Computed values

Compound, Symmetry, Theory, Remark, Result
C₂₀H₂₀Cl₂CoN₄O₁₀, P1̄, r2SCAN+rVV10, -, depth of the other spin channel's band edge below the valence band maximum 0.39 eV; width of the fully spin-polarized energy window above the CBM 0.32 eV
intermetallic SrCaMg₂Ni, P4/mmm, r²SCAN, -, imaginary part of the interband dielectric function at 0.5 eV 51; imaginary part of the interband dielectric function at 0.75 eV 23; imaginary part of the interband dielectric function at 1 eV 17; imaginary part of the interband dielectric function at 1.25 eV 13; imaginary part of the interband dielectric function at 1.5 eV 13; imaginary part of the interband dielectric function at 2 eV 13
La12Cu6O25, C2, r²SCAN, -, effective mass of electrons at an angle of 3° to the crystallographic c axis 0.51 m_0; m_e* along b 4.9 m_0; electron mass in a direction 3° away from the perpendicular to the b–c plane 5.3 m_0
Rb2CaThSe4, P2/m, r2SCAN+rVV10, -, computed E_gap 2.35 eV
BaH₄I₂O₁₀·2H₂O, C2/c, r²SCAN, -, effective hole mass along a direction 3° from the a axis 13 m_0; m_h* along b 26 m_0
NaAm5Se8, I-4, r2SCAN+rVV10, -, Drude plasma frequency 0.88 eV; r.m.s. Fermi speed 0.86 ×10⁵ m/s; electrical resistivity times electron MFP 60.8 ×10⁻¹⁶ Ω m²; min. plasma freq. 0.79 eV; maximum Drude plasma frequency 0.93 eV; ρ × λ (best axis) 56.6 ×10⁻¹⁶ Ω m²
intermetallic Zr₂CrPd, P4/mmm, r²SCAN, "metallic, and in good metals electrons carry most of the heat", bulk-to-shear modulus ratio 2.51; longitudinal wave speed c_L 4.76 km/s; transverse acoustic velocity 2.43 km/s; average sound speed v_avg 2.72 km/s; Debye temperature 308 K; minimum lattice thermal conductivity κ_min 0.77 W/mK
MgCu₂As₂ (magnesium copper arsenide), I4/mmm, r²SCAN, -, ΔE_f -0.08 eV/atom
intermetallic Zr₃Pd₄Bi₄, I4̄2m, r²SCAN, -, shortest Zr–Pd distance 2.71 Å; shortest Pd–Bi distance 2.77 Å
intermetallic YCoRh₂Ga₄, R3̄m, r²SCAN, -, Ga 4s orbital occupancy per atom 1.1; E_F-referenced center of mass of the occupied Ga 4s partial DOS -7.18 eV; Ga 4p orbital occupancy per atom 2.2; E_F-referenced center of mass of the occupied Ga 4p partial DOS -3.68 eV
Cs2MoBr5Cl, Fmm2, r2SCAN+U+rVV10, -, V/N 33.1 Å³/atom
Y5Pd4Ge6, Immm, r²SCAN, -, mean net atomic charge of Y from Bader analysis 1.68 e; mean net atomic charge of Pd from Bader analysis -0.82 e; mean net atomic charge of Ge from Bader analysis -0.85 e
Rb₂SrI₂Cl₂, I4/mmm, r2SCAN+rVV10, -, principal EFG component V_zz at the Rb site -0.56 ×10²¹ V/m²; EFG asymmetry (Rb) 0.00; absolute value of the nuclear quadrupole coupling constant of rubidium 1.81 MHz; highest nuclear quadrupole resonance frequency of rubidium 0.904 MHz; principal EFG component V_zz at the Sr site 3.36 ×10²¹ V/m²; EFG asymmetry (Sr) 0.00
C₁₄H₁₅ClHg₂I₂N₂OS, P1̄, r2SCAN+rVV10, -, mean net atomic charge of N from Bader analysis -1.31 e; mean net atomic charge of H from Bader analysis 0.09 e; mean net atomic charge of Hg from Bader analysis 0.65 e; mean net atomic charge of C from Bader analysis 0.10 e; mean net atomic charge of O from Bader analysis -1.34 e; mean net atomic charge of S from Bader analysis 1.27 e
MgMn(SeO₄)₂, I4̄m2, HSE06, -, computed smallest direct gap 4.17 eV
Be(OH)2, P212121, r²SCAN, -, electron DOS mass m_de 0.54 m_0; N_c at room temperature 9.8e+18 cm^-3; CB1–CB2 separation 2.68 eV; hole effective mass 3.8 m_0; m_dh* 3.5 m_0; effective density of states at the valence band edge at room temperature 1.7e+20 cm^-3